First-principles data

| crystal | symmetry | case | method | remark | result |
|---|---|---|---|---|---|
| cubic PbZrO₃ | Pm3̄m | cell parameters taken from PbTiO₃ | B3LYP | - | calculated minimum direct band gap 3.994 eV |
| chalcopyrite AgAlTe₂ | - | (001)-plane biaxial strain: +1.6%, cell clamped out of plane | PBE | doubtful | average high-frequency dielectric constant 8.894; directionally averaged long-wavelength refractive index 2.982 |
| trigonal In₂GaAlN₄ | P3m1 | - | SevenNet-l3i5 (machine-learned potential) | - | Voigt–Reuss–Hill shear modulus 66.68 GPa; E_VRH 173.4 GPa; elastic modulus C11 238.3 GPa; elastic modulus C12 108.5 GPa; elastic modulus C13 82.89 GPa; elastic modulus C33 279.5 GPa |
| rhombohedral ordered Ga₀.₂Al₀.₈N | R3m | - | mBJ | - | calculated energy gap 4.03 eV |
| Hf3NiSi4 | Pm | at 7.5 GPa | PBEsol | - | cell length a 5.035 Å; cell parameter along the b axis 3.760 Å; unit cell dimension c 6.469 Å; density ρ 9.767 g/cc; mean NN distance 2.446 Å; first-shell ⟨d⟩ at the Hf site 2.851 Å |
| α-CsPbI₃ | Pm3̄m | - | PW91 | - | calculated minimum direct band gap 1.431 eV |
| VCr3C4 | Pmmm | - | r²SCAN | - | net magnetization 0.73 Bohr magnetons per atom |
| orthorhombic CdHgSSe | Pmm2 | - | MS2 | - | calculated energy gap 0.20 eV |
| W3MoO12 | P4 | +0.75% biaxial strain in the (001) plane | PBE | - | strain energy 0.465 meV per atom; mean in-plane stress (negative in compression) 0.685 GPa |
| violarite (FeNi₂S₄) | Fd3̄m | (111)-plane biaxial strain: +0.75% | LDA | - | DOS near EF (about ±0.4 eV) 0.551 states/eV per atom |
| tetragonal K₂TaNbO₆ | P4mm | - | r²SCAN | - | ΔEf -2.85 eV per atom |
| beta-LiAl | Fd-3m | - | SevenNet-l3i5 (machine-learned potential) | - | lowest zone-center optical phonon frequency (negative if imaginary) 231.6 cm^-1 |